Within r2SCAN+rVV10, ordered TiSSe0.5Te0.5 (space group P3m1) is found to have a density of electronic states g(E) within roughly 0.2 eV on either side of the Fermi level of 0.379 states/eV per atom.
ordered Hf0.5Zr0.5SeTe (space group P2/m) was studied in DFT-LDA, where its ΔHf equals -1.09 eV per atom.
Cd2ScGe (cadmium scandium germanide) (space group P4/mmm) was studied in DFT-LDA, where its second-order elastic constant C33 equals 113.4 GPa, its second-order elastic constant C44 equals 40.98 GPa, its Poisson's ratio (Hill) equals 0.295, its longitudinal sound velocity vl (polycrystalline) equals 4.313 km/s, its transverse wave speed cT in a polycrystalline solid equals 2.325 km/s and its Debye temperature from elastic wave velocities equals 290.4 K.
the Hf-Ag compound HfAg5 (space group P4/mmm) (+2% biaxial strain in the (001) plane) was studied in HSE06 hybrid DFT, where its calculated band gap equals 0.00 eV.
ordered In0.25Ga0.25Al0.5Sb (space group I-4) was studied in HSE06 hybrid DFT, where its calculated Eg^dir equals 1.278 eV and its direction-averaged hole mass mh (harmonic mean) equals 0.143 m0.
the Mo-Ir-Cu compound MoIr2Cu (space group P4/mmm) was studied in HSEsol, where its calculated band gap equals 0.00 eV.
ordered Ba0.8Ca0.2Te (space group I4/mmm) was studied in HSE06 hybrid DFT (remark: without LO-TO splitting), where its ω_max(Γ) equals 165 cm-1.
ordered WTe0.25Se1.75 (space group Cm) was studied in HSE06 hybrid DFT, where its calculated band gap equals 1.44 eV.
AlTe (space group R-3m) was studied in vdW-DF2, where its volume per atom equals 34.7 Å^3/atom.
the Ta-W compound Ta5W (space group P4/mmm) was studied in HSE06 hybrid DFT, where its ΔHf equals -0.03 eV per atom.
CdPb3Sn2S6 (cadmium lead tin sulfide) (space group Pm) (at 6 GPa) was studied in BLYP, where its calculated Eg^dir equals 0.173 eV.
Within TM, the Nb-Pd compound NbPd2 (space group I4/mmm) is found to have a volume per atom of 15.7 Å^3/atom.